Computed values

* hexagonal LiZnSb in P63mc: DFT-r2SCAN K/G 1.63, P-wave velocity V$_{P}$ 4.19 km/s, shear sound velocity 2.44 km/s, average speed of sound 2.70 km/s, T$_{Debye}$ 295 K, minimum lattice thermal conductivity 0.68 W m⁻¹ K⁻¹
* Na$_{2}$(NH$_{3}$)$_{2}$B$_{12}$H$_{12}$ in #164: r2SCAN+rVV10 average volume per atom 9.1 Å³/atom
* Cs$_{2}$MnZrSe$_{4}$ in #70: r2SCAN+rVV10 E above hull 62 meV per atom, E$_{coh}$ per atom 4.14 eV atom⁻¹, ρ$_{calc}$ 4.21 g/cm^3
* Cs3NaCr2O8 in P-3m1: DFT-r2SCAN formation energy from the elements -2.14 eV atom⁻¹